First-principles data

An O atom (neighbours Zn at 1.98 Å (which has 4 O), In at 2.09 Å (4 O), In at 2.10 Å (5 O); 3.52 Å from the defect) at an O vacancy holding one H (charge 0; as H on metal; the missing O was bonded to 1 In, 1 Ga and 1 Zn; nearest metals Zn at 1.9 Å, In at 2.3 Å, Ga at 3.2 Å, In at 3.7 Å and In at 3.8 Å) in a-InGaZnO4 at a low density of 5.24 g/cm³ was studied in r2SCAN (remark: a learned potential made the glass; it may ionize in a larger cell; this form is never the stable one in HSE06), where its s-like net spin within the atom's PAW radius equals 0.009 electrons and its p spin population ρp inside the atom's PAW sphere equals 0.010 electrons.
substitutional Ru on the Sc site at the Σ5 (310)[001] symmetric tilt grain boundary in L1₂-ordered Al3Sc (replacing scandium 0.4 Å from the grain-boundary plane, one solute atom for every 1.06 nm²) was studied in r2SCAN (remark: not checked against measurements; the solute relaxes over 1 Å off that site), where its impurity segregation energy with respect to a substitutional lattice site in bulk Al3Sc (negative if bound) equals -0.65 eV.
dissociative ionization of gaseous TiF4(C2H4) to TiF4⁺ + C2H4 + 2e⁻ by electron impact was studied in r2SCAN-D4//ωB97X-D3(BJ) (remark: not checked against measurements), where its 0 K thermochemical threshold energy equals 14.48 eV.
Within r2SCAN-D4/SMD//B3LYP-D4 with 12 explicit outer waters, the ligand exchange [Sn(H2O)5]²⁺ + C3H2O4²⁻ ⇄ [Sn(C3H2O4)(H2O)2]⁰ + 3 H2O in aqueous medium (ligand, in any protonation state: malonate) (remark: the same calculation in ωB97M-V/SMD missed its lab check; the method's mean absolute error on like measurements is 1.9 log units) is found to have a binding constant expressed as log10 K at 25 °C of 4.5.
Within CCSD(T)//ωB97X-D3(BJ), the gas-phase dissociative electron attachment e⁻ + HNEt2 → NHEt + C2H5⁻ (parent molecule: diethylamine) (remark: not checked against measurements) is found to have a 0 K thermochemical threshold energy of 3.69 eV.
Within LAK on r2SCAN geometries, an H atom (of a hydroxyl; nearest O at 0.988 and 1.73 Å; its O has Zn at 1.97 Å (which has 4 O), In at 2.20 Å (6 O)) at interstitial H (charge +1; as a hydroxyl; nearest metals Zn at 2.4 Å, In at 2.6 Å, Ga at 2.7 Å, In at 3.1 Å and In at 3.1 Å) in amorphous In-Ga-Zn oxide (In:Ga:Zn = 3:1:1) (remark: such values missed their lab check, which had only other elements; a learned potential made the glass) is found to have a nuclear quadrupole coupling constant C_Q of ²H of 0.222 MHz and an EFG tensor asymmetry of 0.02.
Within r2SCAN+rVV10, the band of the rock of SiH2 bonded to I and O (mixed with the skeletal bend at SiH2 bonded to I and O; twist of SiH2 bonded to I and O; one mode per cell) at the reacting site after the step O-H* + SiH2I2 → O-SiH2I* + HI on a-SiO2 with 4.1 surface OH sites per nm² (1.5 nm² per periodic cell) (remark: one small patch, and a learned potential made the glass; the product may have lower forms) is found to have a relative contribution of the named vibration to the band of 60 %.
Within r2SCAN ΔSCF on r2SCAN+rVV10 geometries, a surface Ru atom (bonded to H, 6 Al and 4 Ru, and to C of the adsorbate; 0.1 Å above the adsorbate-free surface's top heavy atom; one of 2 alike) beside reacted Ru(EtCp)2 (split into C14H17Ru (on Al and Ru) and H (on Ru)) on bare RuAl(110) (coverage 1.00 per nm²) (remark: its lab check passed, but had no case like this; its calibration, in a metal, may not carry over; other products may be lower) is found to have a binding energy of the Ru 3d5/2 photoemission line (zero at the Fermi level, calibrated using one measured line) of 278.85 eV.
the reaction SiCl2OC(CH3)(CHC(CH3)(O))* → SiClOC(CH3)(CHC(CH3)(O))* + Cl* on Ni/Si-terminated NiSi(010) (axes b < a < c) was studied in rev-vdW-DF2 (remark: not checked against measurements), where its ΔrE for separately adsorbed species equals -0.79 eV.
the reaction of H3O⁺(aq) with the low-k SiOCH model cluster Si(CH3)3-OSiH3 that hydrolyzes the Si–O bond (plus 3 explicit H2O, etchant conc. 1 M, proceeding associatively on a path other than the lowest found) was studied in ωB97M-V/C-PCM//B3LYP-D4 (remark: this method missed its lab check; probably too high, as the hydronium must stay beside the bond), where its Gibbs free energy barrier at 25 °C (largest rise from the reactants or any preceding minimum) equals 97.6 kJ/mol.
polar orthorhombic (Pca21) HfO2 with La on 12.5% of the cation sites and Nb on 12.5% of the cation sites (stress-free, one quasi-random Hf24La4Nb4O64 cell) was studied in HSE06 on r2SCAN+rVV10 geometries (remark: not checked against measurements), where its calculated band gap (counting any defect levels) equals 4.5 eV.
gaseous C2H5 (name: ethyl radical) was studied in B2GP-PLYP-D3(BJ)//ωB97X-D3(BJ) (remark: not checked against measurements; more diffuse functions might bind the anion more; the ion is at best metastable), where its vertical detachment energy of the anion equals 0.07 eV.
Within r2SCAN+rVV10, a substrate-free Hf0.5Zr0.5O2 film with a thickness of 8 cation layers, cut parallel to the (011) plane of the polar Pca21 crystal (spontaneous polarization along c, Hf and Zr on alternating atomic planes, 2:1 F-for-O exchange, 2 O replaced per 37 Å² of each surface) (remark: not checked against measurements) is found to have a layer-averaged bond length for cation layer 7 (layer 1 at the positive polar face) of 2.121 Å and a layer-averaged bond length for cation layer 8 (layer 1 at the positive polar face) of 2.054 Å.
Within ωB97X-D3(BJ), gaseous Ru(OMe)3 (name: trimethoxoruthenium) is found to have a Ru Hirshfeld charge of 0.57 e, a net Hirshfeld charge per methoxo group of -0.19 e, a Hirshfeld Nα − Nβ for the Ru atom of 0.90 and a ρ_spin(Hirshfeld) per OMe ligand of 0.03.
Within r2SCAN + spin-orbit coupling, RuSc3C4 [#71] (r²SCAN geometry, a < b < c setting) (remark: the lattice has imaginary phonons at 295 K in one or more functionals) is found to have a specific Sharvin conductance, (111) plane of 0.319 ×10¹⁵ S/m².
The Fe interstitial in wurtzite GaN (ground-state structure at each charge state q) was studied in DD-r2SCAN (remark: not checked against measurements), where its lowest principal value of the defect elastic dipole, q = +1, Fermi energy at the valence-band maximum (expansion positive) equals 10.6 eV, its middle principal elastic dipole moment at charge +1, Fermi level at VBM (sign convention: positive expands the crystal) equals 16.9 eV and its largest elastic dipole eigenvalue at charge +1, Fermi energy at the valence-band maximum (positive if the lattice expands) equals 16.9 eV.
CeO2 [Fm-3m] (fluorite-type structure, in tension along [110], other stresses relaxed) was studied in r2SCAN (remark: past the first instability in r2SCAN), where its volume change at 30% tensile strain equals 17.4 %, its volume change at 32.5% tensile strain equals 19.5 % and its volume change at 35% tensile strain equals 21.7 %.
Substitutional Pt on the Mo site at the 1/2⟨111⟩ edge dislocation in Mo [#229] (Burgers vector b = 1/2⟨111⟩, ξ = ⟨112⟩, glide on (110), linear defect density of 1 per 7.7 Å) was studied in PBEsol, where its Pt nearest-neighbour distance at the dislocation core equals 2.53 Å, its q_Löwdin(Pt) at the dislocation core equals 0.37 e, its distance from the dislocation core center to the most stable site equals 0.7 Å and its percentage excess in Voronoi volume at its preferred site in the pristine core equals -3.3 %.
Ta3Ca2Na2O10 [#139] (after r2SCAN structural relaxation) was studied in PBEsol, where its mean Fermi velocity vF equals 6.27 ×10⁵ m/s.
Within HSE06, the H–P complex (H_i–P_Si) in zinc-blende SiC (ground-state structure at each charge state q) (remark: the pair may not be bound; not checked against measurements) is found to have a hydrostatic strain-induced shift in formation energy for charge state q = +2 at ΔV/V = -1.5%, with EF at the valence band maximum of -7 meV, a hydrostatic strain-induced shift in formation energy for charge state q = +2 at ΔV/V = +1.5%, with EF at the valence band maximum of 3 meV, a formation energy shift for q = +2 at EF = EV under -2% in-plane biaxial strain on (001), energetically preferred orientation of 121 meV, a formation energy shift for q = +2 at EF = EV under +2% in-plane biaxial strain on (001), energetically preferred orientation of 269 meV, a strain-induced shift in formation energy for the lowest-energy defect orientation, uniaxial stress along [110], -1% strain, q = +2, EF = E_VBM of 109 meV and a strain-induced shift in formation energy for the lowest-energy defect orientation, uniaxial stress along [110], +1% strain, q = +2, EF = E_VBM of 53 meV.
F⁻ formation from CF3CF=CH2 by gas-phase DEA with CH2CFCF2 as the neutral co-product (parent molecule: 2,3,3,3-tetrafluoropropene) was studied in ωB97M-V//ωB97X-D3(BJ) (remark: not checked against measurements), where its 0 K thermochemical threshold energy equals 1.67 eV.
The etch step (*Ge)2GeCl2 + Cl(g) → (*Ge)GeCl3 + *Ge• (Cl• breaking the Ge-Ge back bond; once the site has reacted with 1 Cl2) on Ge(100)-(2×1):Cl with one Cl on each dimer atom (1.28 nm² slab cell) was studied in HSE06-D3(BJ)//r2SCAN+rVV10 with a ωB97M-V cluster correction (remark: r2SCAN+rVV10 missed its lab check on barriers; includes the strain of a crowded layer; semilocal DFT tends to lower or remove radicals' barriers; the path was followed in a higher electronic state; without the halogen atom's spin-orbit coupling), where its apparent activation barrier relative to the separated reactants equals -0.02 eV.
Within HSE06, a Si atom (bonded to 1 H at 1.47 Å and 3 O at 1.61 to 1.62 Å; 6.1 Å into the amorphous SiO2 from the interface) in a stack of N-incorporated SiO2 on Si(110) (remark: one small model of the interface) is found to have a ground-state Si partial charge from intrinsic atomic orbitals of 1.57 e.
Within LC-ωPBE-D3(BJ)/SMD//B3LYP-D4, the Si-Si oxidation step for SiGe in aqueous H2O2 (cluster model: Si(GeH3)(SiH3)(OH)-SiH3) (3 extra explicit H2O, [etchant] = 1 M, multistep oxidation pathway) (remark: this method missed its lab check; in ωB97M-V/SMD it lies below a neighboring minimum, so is no barrier from that side) is found to have a ΔG at 25 °C from the separated reactants to the first transition state (Si–O bond formation with hydrogen transfer) of 78.3 kJ/mol.
The ligand transfer F* + AlCl(CH3)2 → Cl* + AlF(CH3)2, which hands Cl to a top Ga atom (originally bonded to 3 F and 2 O; already with 2 Cl in place of as many F) on fluorinated β-Ga2O3(010), with 11.6 F per nm² (1.37 nm² cell) was studied in transition-state theory on HSE06-D3(BJ)//r2SCAN+rVV10 (remark: r2SCAN+rVV10 missed its lab check on barriers; a higher saddle may lie on the way; the products lie above the transition state; the surface is metastable, as it has a lower form), where its log10 of the first-order rate constant in s⁻¹ for reaction of the adsorbed reactant at 150 °C equals 2.2, its log10 of the first-order rate constant in s⁻¹ for reaction of the adsorbed reactant at 250 °C equals 4.1 and its log10 of the first-order rate constant in s⁻¹ for reaction of the adsorbed reactant at 350 °C equals 5.3.
Within r2SCAN, Cu4Bi5S10 [#12] (crystal structure from r²SCAN, cell edges b, c, a in order of increasing length) is found to have a mean Fermi velocity vF of 2.42 ×10⁵ m/s.
gaseous CuF2 (name: copper difluoride) was studied in ωB97X-D3(BJ), where its central atom–ligand distance d(Cu–F) equals 1.730 Å and its F–Cu–F angle equals 180 deg.
Within transition-state theory on r2SCAN+rVV10, the reaction HfCp2Cl2 → Hf(C5H5)2Cl* + Cl* (HfCp2Cl2 = dichlorobis(cyclopentadienyl)hafnium) at a full inhibitor layer of (dimethylamino)trimethylsilane (bound by SiMe3(NMe2) → SiC5H14N* + ½ H2; 2.0 per nm²) on bare W(110) surface (1.48 nm² periodic slab, gas held at 10 Pa) (remark: not checked against measurements; its electronic state is in doubt; the inhibitors move aside, over an unknown barrier; with estimated vibrations) is found to have a log10 of the first-order pre-exponential factor for reaction of the adsorbed species in s⁻¹ at 250 °C of 12.0 and a log10(k/s⁻¹) from the adsorbed state at 250 °C of 1.5.
The step edge parallel to [010] between (100) terraces of TiN [#225] (non-reconstructed (201) vicinal slab, 1 ML step height, 4.2 Å terrace width) was studied in RPBE on rescaled PBEsol geometries (remark: rough, as it depends on the slab's thickness; such dipoles came out smaller than the few measured ones), where its step dipole moment per repeat unit (positive when it reduces the work function) equals -0.021 D.
Zr-substituted wurtzite Zn0.67Mg0.33O (cation-site fraction 4.17%) with compensating cation vacancies (cation-site fraction 4.17%) (fully relaxed, single Zn28Mg16Zr2O48 SQS) was studied in LDA (remark: the same calculation in r2SCAN+rVV10 missed its lab check), where its optical dielectric constant normal to the c-axis equals 3.91 and its high-frequency dielectric constant parallel to the c axis equals 4.03.
the gas-phase dissociative electron attachment e⁻ + RuClBr3 → RuClBr2 + Br⁻ was studied in CCSD(T)//ωB97X-D3(BJ) (remark: not checked against measurements; some of this molecule's thresholds have a large triples correction), where its 0 K thermochemical threshold energy equals -1.28 eV.
As measured, Be12Co (I4/mmm) has a = 7.237, c = 4.249 Å (ThMn12 type). Be12Co [#139] was studied in r2SCAN, where its cell parameter a equals 7.144 Å and its cell parameter along the c axis equals 4.077 Å.